DFT results

compound	space group	system	theory	remark	result
GeSiS4	I-4	-	hybrid DFT (HSE06)	-	ΔEf -0.54 eV atom⁻¹
Ga4SiO8	C2/m	+1.5% biaxial strain in the (001) plane	DFT-PBEsol	-	total (electronic + ionic) dielectric constant 12.0
orthorhombic NaZnCl3	Cmc21, #36	-	PET-MAD-S 1.6+D3(BJ) (machine-learned potential)	-	ΔEf -1.72 eV atom⁻¹
monoclinic CsInSe2	C2/c, #15	-	optB88-vdW	doubtful: it includes the strain energy of another functional's geometry	ΔEf -0.94 eV atom⁻¹
hexagonal Ru2Si	P-62m, #189	-	DFT-PBEsol	-	volume per atom 13.2 Å^3/atom
trigonal hafnium tungstate	P-3m1, #164	under biaxial strain of +0.8% in the (0001) plane	HSE06+D3	-	volume per atom 16.7 Å^3/atom
VCrIr3Mn3	P-6m2	-	DFT (LDA)	-	density of electronic states g(E) within roughly 0.2 eV on either side of the Fermi level 1.326 states/eV per atom
orthorhombic Ag2HgGeS2Se2	Fmm2, #42	-	hybrid DFT (HSE06)	-	volume per atom 25.0 Å^3/atom